Calculations on the metal atom (of those within 4 Å) whose 1s level changes most at an O vacancy (charge +2) in amorphous mixed oxide of indium, gallium and zinc in the atomic proportions 1:1:4 with LAK ΔSCF on r²SCAN geometries (remark: not checked against measurements; a learned potential made the glass; without the cell's charged background, about 0.2 eV higher per unit of positive charge; some sites include a lasting rearrangement of the glass) yield an average In 3d chemical shift at 4 indium sites from the mean indium binding energy in the defect-free film of 0.37 eV, a ΔEB(In 3d) relative to the In average in the defect-free film (minimum of 4 In sites) of 0.23 eV, an In 3d BE shift vs. the defect-free film's In mean (highest of 4 sites occupied by In) of 0.49 eV, an average Zn 2p chemical shift at 11 zinc sites from the mean zinc binding energy in the defect-free film of 0.70 eV, a ΔEB(Zn 2p) relative to the Zn average in the defect-free film (minimum of 11 Zn sites) of -0.14 eV and a Zn 2p BE shift vs. the defect-free film's Zn mean (highest of 11 sites occupied by Zn) of 1.15 eV.
Calculations on the reaction HCl* → Cl* + H* on Ni/Si-terminated NiSi(111) precovered with 3.5 Cl per nm² (supercell area of 1.16 nm²) with optB88-vdW//rev-vdW-DF2 (remark: the same calculation in rev-vdW-DF2 missed its lab check on clean surfaces' barriers; the layer rearranges into a higher form than its reference, and a lower one may exist) yield a reverse activation barrier from the separately adsorbed products of 1.22 eV.
With RPBE, we obtain for Ir(Al) in CsCl-type RuAl (remark: not checked against measurements) an isotropic elastic dipole (positive for lattice expansion) of 3.1 eV.
With PW6B95-D3(BJ)//ωB97X-D3(BJ), we obtain for the reactant complex of the gas-phase abstraction Rh(acac)(cod) + H → Rh(CH3C(O)CHC(CH2)O)(cod) + H2 (doublet; acac: acetylacetonate, cod: 1,5-cyclooctadiene) (remark: not checked against measurements) an enthalpy change from the free reactants at 298 K of -93.1 kJ/mol.
Calculations on Ga on Zn's site next to a vacancy of Zn in wurtzite ZnO (P63mc) (charge 0, spin 1/2, about C1 symmetry, nucleus: Zn with 4 O at 1.92 to 2.01 Å, 2.01 Å from the atom with the most spin) with HSE06 (remark: the isotropic part lacks core polarization) yield a smallest-magnitude principal value of the ⁶⁷Zn hyperfine tensor of -13.1 MHz, a middle ⁶⁷Zn A-tensor principal value (ordered by magnitude) of -19.1 MHz and a principal component of A(⁶⁷Zn) with the largest absolute value of -20.2 MHz.
With HSE06 + one-dimensional multiphonon theory, we obtain for Ta(Hf) in monoclinic HfO2 (P21/c, no. 14) (net spin moment: 1 μB for charge 0, 2 μB for charge -1) (remark: such values missed their lab check badly, and real capture can be far faster) a direct nonradiative multiphonon electron capture cross section at T = 300 K, initial charge state 0 of 3.1e-15 cm², a direct nonradiative multiphonon electron capture cross section at T = 150 K, initial charge state 0 of 4.5e-15 cm², a direct nonradiative multiphonon electron capture cross section at T = 450 K, initial charge state 0 of 2.4e-15 cm², a nonradiative electron capture coefficient at 300 K, direct multiphonon emission, for a center initially in charge state 0 of 2.9e-08 cm³/s and a thermal activation energy of σn near 300 K, electron capture at q = 0 of -0.02 eV.
With harmonic transition-state theory on rev-vdW-DF2, we obtain for the reaction step ScI3* + Al(N(CH3)2)2* → ScI2* + Al(N(CH3)2)2I* on Al3Sc(111) with both Al and Sc in the terminating layer (remark: this method missed its lab check on barriers) a log10 k_fwd (s⁻¹ per site, unit coverages) at 200 °C of 1.6, a log10 k_fwd (s⁻¹ per site, unit coverages) at 300 °C of 3.3, a log10 k_fwd (s⁻¹ per site, unit coverages) at 400 °C of 4.5 and a log10 of the reverse rate constant in s⁻¹ at 300 °C, per site at unit coverages of 12.5.
Calculations on an ordered monolayer of the phosphonic acid C12H27O3P (R-PO(OH)2 → RPO3* + H2, R = dodecyl) on clean Mo(110) single-crystal surface (packing density 4.77 molecules/nm², 1 per supercell) with optB88-vdW on rev-vdW-DF2 geometries (remark: not checked against measurements) yield a SAM formation energy per molecule vs the unfunctionalized surface and gas-phase precursor (negative if exothermic) of -4.66 eV.
Calculations on an Ir atom inserted into amorphous Si3N4 (q = -1, average of the lowest-energy sites of the cells) with r2SCAN (remark: a learned potential made the glass; the guest binds to a flaw of the glass in some cells) yield a net Bader charge of Ir of -0.87 e and a total spin magnetic moment of 0 μ_B.
Calculations on oxygen vacancy defect in an amorphous Al2O3 capacitor with top and bottom W(110) electrodes (5.8 angstrom from the electrode's outer atomic plane at interface no. 1, inside non-crystalline Al2O3, bonding partners 4 Al, 8.8×10¹³ per square centimetre) with HSE06 (remark: one site in one model; another charge is nearly as low; unstable Bader basins) yield a Bader electron transfer from the defect to the electrode of -0.22.
Calculations on Ge-Ti co-doped m-Hf0.5Zr0.5O2 (P21/c), 3.12 cat% Ge and 3.12 cat% Ti (fully relaxed, single Hf15Zr15GeTiO64 SQS) with HSE06 yield an εr^S (static, mean) of 19.2, a lowest principal static dielectric constant at constant strain of 16.1, a middle principal static relative permittivity at fixed strain of 19.3 and a largest eigenvalue of the static dielectric tensor at fixed strain of 22.1.
Calculations on Gd on Al's site in α-Al2O3 (R-3c) (neutral, averaged over directions) with PBEsol (partly with r²SCAN force constants) + T-matrix and Boltzmann transport (remark: the same calculation in r2SCAN missed its lab check; may not be converged in the phonon mesh) yield a defect density required to reduce the lattice thermal conductivity by 10% at 300 K of 1.3e+19 cm^-3 and a defect density required to reduce the lattice thermal conductivity by 50% at 300 K of 2.3e+20 cm^-3.